Formula  Symmetry  System  Functional  Remark  Result
ferroelectric LiTaO3  No. 161  Mn(Ta)  r2SCAN with HSE06 band edges  this method missed its lab check on levels  ZPL position for hole capture by a center of charge -2 3.39 eV; lattice relaxation energy for hole capture by the -2 charge state 1.15 eV; mean phonon energy ħω for hole capture at q = -2 78 meV; lower limit on the Huang–Rhys factor for hole capture by a center of charge -2 14.6; classical barrier for nonradiative hole capture in charge state -2 1.09 eV; emission linewidth at room temperature for hole capture by the -2 charge state 0.74 eV
shorted capacitor of tetragonal (P42/nmc) Hf0.5Zr0.5O2 (100) between RuAl(110) electrodes  -  8 cation planes thick, ordered alloy, clamped to the polar phase's lattice, pseudocubic indices, fourfold axis in the plane along the polar phase's long axis, CsCl-type RuAl strained to fit the film, abrupt single-domain model, at the wider of its two interfaces  r2SCAN+rVV10  not checked against measurements  Zr(film)–Al(electrode) contacts per unit interface area 5.0 per nm²; shortest contact distance between film Zr and electrode Al atoms 2.87 Å; mean separation of film Zr and electrode Al atoms in contact across the interface 3.02 Å; Hf(film)–Al(electrode) contacts per unit interface area 6.3 per nm²; shortest contact distance between film Hf and electrode Al atoms 2.97 Å; mean separation of film Hf and electrode Al atoms in contact across the interface 3.20 Å
breaking of the Si-Ge bond in a cluster model of SiGe, SiF3-Ge(GeH3)3, on reaction with HF in the aqueous phase  -  3 further explicit waters, etchant at 1 mol/L, associative path  r2SCAN-D4/SMD//B3LYP-D4  this method missed its lab check; B3LYP-D4 and ωB97M-V disagree, so the saddle may be misplaced; a lower path may exist; ωB97M-V's barriers for Ge and SiGe are far above those from measured etch rates  Gibbs free energy barrier at 25 °C (largest rise from the reactants or any preceding minimum) 63.8 kJ mol⁻¹; per-bond log10 TST rate (rate in s⁻¹) for 1 M etchant at T = 25 °C 1.6
cubic Y2O3  No. 206  Zr(Y), on the Y site with 6 O neighbours at a mean 2.28 Å, net spin 1 μB at charge 0 and 0 μB at charge -1, in a metastable form at charge -1  HSE06 + one-dimensional multiphonon theory  a lower electronic state was found; such values missed their lab check badly, and real capture can be far faster  electron capture cross section by direct multiphonon emission at room temperature for the defect in charge state 0 1.7e-16 cm²; electron capture cross section by direct multiphonon emission at 150 K for the defect in charge state 0 1.3e-17 cm²; electron capture cross section by direct multiphonon emission at 450 K for the defect in charge state 0 5.4e-16 cm²; electron capture coefficient Cn at room temperature by direct multiphonon capture, initial charge state 0 2.7e-09 cm³/s; activation energy of the electron capture cross-section near 300 K, charge state 0 0.09 eV